Calculated properties

RPBE//rev-vdW-DF2 gives the dissociation of adsorbed Co(CH₂CHCH₂)(CO)₃ into adsorbed Co(CO)₃ and CH₂CHCH₂ on Si-terminated CoSi₂(111) with 6.1 preadsorbed Co atoms per nm² (lateral cell area: 1.49 nm²) (remark: a bond is so stretched that an adsorbate may be little more than its pieces; the barrier may be far too high, as the path may not begin at the reactant's lowest pose; a lower path, on which other bonds change too, may exist; only an estimate, as no saddle converged) an activation barrier from the adsorbed reactant of 1.21 eV.
RPBE//rev-vdW-DF2 gives the reaction Cu(P(CH3)3)(acac)* → Cu(acac)* + P(CH3)3* on Al/Cu-terminated η2-CuAl(001) (axes b < c < a) (acac: acetylacetonate) an activation barrier from the adsorbed reactant of 0.85 eV and an energy of the transition state relative to the gas-phase reactant of -0.48 eV.
optB88-vdW//rev-vdW-DF2 gives Al(CH₂CHCH₂)* → Al* + CH₂CHCH₂* on the Al-terminated Ni₂Al₃(101̄1) surface (remark: the same calculation in rev-vdW-DF2 missed its lab check) an activation barrier from the adsorbed reactant of 0.59 eV.
r²SCAN+rVV10//rev-vdW-DF2 gives the reaction Ti(CH3CH(CH3)O)3* → Ti(CH3CH(CH3)O)2* + CH3CH(CH3)O* on Si/Ti-terminated Ti5Si3(0001) (remark: the same calculation in rev-vdW-DF2 missed its lab check; run without spin, with rev-vdW-DF2's change with spin added; the program warned about an electronic state) an activation barrier from the adsorbed reactant of 0.66 eV.
rev-vdW-DF2 predicts that the reaction MoOCl4* → MoOCl3* + Cl* on Mo(321) precovered with 5.4 Si per nm² (1.11 nm² cell) (remark: this method missed its lab check on clean surfaces' barriers; it may split as it lands; further bonds break past the saddle) has an activation barrier from the adsorbed reactant of 0.17 eV.
RPBE//rev-vdW-DF2 gives the reaction Ti(N(CH3)2)2Cl2* → Ti(N(CH3)2)Cl2* + N(CH3)2* on Si-terminated C49-TiSi2(021) (axes a < c < b) (remark: the reactant is unbound in this method, so this means little) an activation barrier from the adsorbed reactant of 0.41 eV.
optB88-vdW//rev-vdW-DF2 predicts that the reaction dmap* → CH3N(CH3)CH2C(CH3)O* + H* on Al-terminated NiAl(100) (dmap: 1-dimethylamino-2-propoxide) (remark: the same calculation in rev-vdW-DF2 missed its lab check; the barrier may be too low, as DFT didn't follow the whole path) has an activation barrier from the adsorbed reactant of 0.93 eV.
r²SCAN+rVV10//rev-vdW-DF2 gives the decomposition of adsorbed CH₂CHCHCH₂ to adsorbed CH₂CHCHCH and adsorbed H on the silicon-terminated (101̄1) face of hexagonal MoSi₂ (remark: the same calculation in rev-vdW-DF2 missed its lab check) an activation barrier from the adsorbed reactant of 0.56 eV and an energy of the transition state relative to the gas-phase reactant of -1.22 eV.
r²SCAN+rVV10//rev-vdW-DF2 predicts that the decomposition of surface-bound SiF₂CH₃ to surface-bound SiFCH₃ and fluorine adatom on Pt(111) (remark: the same calculation in rev-vdW-DF2 missed its lab check) has an activation barrier from the adsorbed reactant of 1.64 eV.
RPBE//rev-vdW-DF2 gives the reaction Ir(C2H4)2(acac)* → Ir(C2H4)2* + acac* on Ir(211) precovered with 2.2 Si per nm² (1.82 nm² cell, acac: acetylacetonate) (remark: an adsorbed state may be short-lived) an activation barrier from the adsorbed reactant of 0.29 eV.
r²SCAN+rVV10//rev-vdW-DF2 gives the CH₃N* → CH₂N* + H* step on the (101) face of Al/Cu-terminated θ-CuAl₂ (remark: the same calculation in rev-vdW-DF2 missed its lab check) an activation barrier from the adsorbed reactant of 1.42 eV.
RPBE//rev-vdW-DF2 gives CH₃OH* → CH₃* + OH* on Rh(111) precovered with 11.9 O atoms/nm² (lateral cell area: 1.01 nm²) an activation barrier from the adsorbed reactant of 2.75 eV, a reverse activation barrier from the separately adsorbed products of 1.55 eV, an energy of the transition state relative to the gas-phase reactant of 2.64 eV and an energy of the transition state less that on the clean surface, both relative to the gas of 0.68 eV.
rev-vdW-DF2 predicts that the reaction TaCp(NH)* → Ta(NH)* + (Cp)* on N-terminated ε-TaN(10-11) (remark: this method missed its lab check; the saddle has no imaginary mode on a rigid slab; a much lower path may exist) has an activation barrier from the adsorbed reactant of 2.68 eV.
rev-vdW-DF2 gives the reaction Ir(C2H4)2(Cp)* → Ir(C2H4)2* + (Cp)* on Si-terminated IrSi(011) (axes b < a < c) (remark: this method missed its lab check; the barrier may be far too high, as the path may not begin at the reactant's lowest pose; DFT didn't follow the whole path) an activation barrier from the adsorbed reactant of 0.85 eV and an energy of the transition state relative to the gas-phase reactant of -0.95 eV.
optB88-vdW//rev-vdW-DF2 predicts that the reaction Ta(CH3)3Cl2* → Ta(CH3)2Cl2* + CH3* on Al-terminated Al3Ta(110) precovered with 7.2 CH3 per nm² (1.4 nm² cell) (remark: the same calculation in rev-vdW-DF2 missed its lab check on clean surfaces' barriers; the layer has a lower arrangement that the search missed; the barrier may be too high, as the path starts above the reactants' lowest state; the layer rearranges into a higher form than its reference, and a lower one may exist; a lower path may have been missed; only an estimate, as no saddle converged; DFT didn't follow the whole path) has an activation barrier from the adsorbed reactant of 1.42 eV and an energy of the transition state relative to the gas-phase reactant of 0.93 eV.
rev-vdW-DF2 predicts that BH₂OC(CH₃)(CHC(CH₃)(O))(ads) → BHOC(CH₃)(CHC(CH₃)(O))(ads) + H(ads) on Ru(101̄5) (remark: this method missed its lab check; a lower, chelated state may have been missed) has an activation barrier from the adsorbed reactant of 0.08 eV.